Simulation summary

ωB97M-V//ωB97X-D3(BJ) gives the gas-phase dissociation AlMe2(NH3)⁺ → AlMe2⁺ + NH3 (remark: not checked against measurements) a dissociation energy at 0 K of 2.06 eV. ωB97M-V//ωB97X-D3(BJ) predicts that the gas-phase dissociation Ga(OEt)⁺ → Ga⁺ + OEt (remark: not checked against measurements; a structure keeps a stray imaginary mode) has a dissociation energy at 0 K of 1.11 eV. ωB97M-V//ωB97X-D3(BJ) predicts that the gas-phase dissociation ScCl2(NEtMe)⁺ (rearranged) → ScCl(NEtMe)⁺ + Cl (remark: not checked against measurements) has a dissociation energy at 0 K of 3.14 eV. ωB97M-V//ωB97X-D3(BJ) predicts that the gas-phase dissociation n-C3F7⁺ → C3F6 + F⁺ (parent molecule: heptafluoropropyl radical) (remark: not checked against measurements) has a dissociation energy at 0 K of 10.90 eV.